{"formula": "gas-phase electron-impact dissociative ionization TeF + e⁻ → F⁺ + Te + 2e⁻", "xc": "PBE0-D3(BJ)//ωB97X-D3(BJ)", "remark": "not checked against measurements", "thermochemical threshold energy at 0 K [eV]": 20.86}
{"formula": "gas-phase dissociative electron attachment e⁻ + HfF2(NMe2) → HfF2⁻ + NMe2", "xc": "CCSD(T)//ωB97X-D3(BJ)", "remark": "not checked against measurements", "thermochemical threshold energy at 0 K [eV]": 3.05}
{"formula": "gas-phase dissociative electron attachment e⁻ + TiCpBr3 → TiCpBr2 + Br⁻", "xc": "B2GP-PLYP-D3(BJ)//ωB97X-D3(BJ)", "remark": "not checked against measurements", "thermochemical threshold energy at 0 K [eV]": 0.08}
{"formula": "gas-phase dissociative ionization e⁻ + HfF2(NMe2) → HfF2 + NMe2⁺ + 2 e⁻", "xc": "ωB97M-V//ωB97X-D3(BJ)", "remark": "not checked against measurements; the spin-orbit correction may lower a closed shell slightly too much; a ground state's spin is unsure; the ion is taken intact, though it has a lower isomer", "thermochemical threshold energy at 0 K [eV]": 12.62}
{"formula": "the gas-phase dissociative ionization e⁻ + Hdmpd → CH3CCHC(CH2)CH3⁺ (rearranged) + CH3 + 2 e⁻", "case": "parent molecule: 2,4-dimethyl-1,3-pentadiene", "xc": "ωB97M-V//ωB97X-D3(BJ)", "thermochemical threshold energy at 0 K [eV]": 9.89}
{"formula": "formation of the Te(NH2)⁺/Br⁻ ion pair in electron collisions with free TeBr(NH2) molecules", "xc": "B2GP-PLYP-D3(BJ)//ωB97X-D3(BJ)", "remark": "not checked against measurements; a ground state's spin is unsure", "thermochemical threshold energy at 0 K [eV]": 7.10}
{"formula": "the gas-phase dissociative electron attachment e⁻ + RuF6 → RuF5 + F⁻", "xc": "PBE0-D3(BJ)//ωB97X-D3(BJ)", "remark": "not checked against measurements", "thermochemical threshold energy at 0 K [eV]": -1.52}
{"formula": "the gas-phase dissociative electron attachment e⁻ + nHexNH2 → CH3CH2CH2CH2CH2⁻ + CH2NH2", "case": "parent molecule: hexylamine", "xc": "ωB97M-V//ωB97X-D3(BJ)", "remark": "not checked against measurements", "thermochemical threshold energy at 0 K [eV]": 3.46}
{"formula": "gas-phase electron-impact dissociative ionization GaCl2Br + e⁻ → Cl⁺ + GaClBr + 2e⁻", "xc": "r2SCAN-D4//ωB97X-D3(BJ)", "remark": "not checked against measurements", "thermochemical threshold energy at 0 K [eV]": 17.06}
{"formula": "dissociative attachment (e + BrF → Br⁻ + F, gas phase)", "xc": "PBE0-D3(BJ)//ωB97X-D3(BJ)", "remark": "not checked against measurements", "thermochemical threshold energy at 0 K [eV]": -0.80}
{"formula": "gas-phase dissociative ionization e⁻ + Ru(CO)2(CNMe) → Ru(CO)(CNMe) + CO⁺ + 2 e⁻", "case": "CNMe: methyl isocyanide", "xc": "r2SCAN-D4//ωB97X-D3(BJ)", "remark": "not checked against measurements; a ground state's spin is unsure", "thermochemical threshold energy at 0 K [eV]": 15.84}
{"formula": "gas-phase dissociative ionization e⁻ + Nb(NtBu)(NEt2) → Nb(NtBu)⁺ + NEt2 + 2 e⁻", "xc": "PBE0-D3(BJ)//ωB97X-D3(BJ)", "remark": "not checked against measurements; a ground state's spin is unsure", "thermochemical threshold energy at 0 K [eV]": 9.63}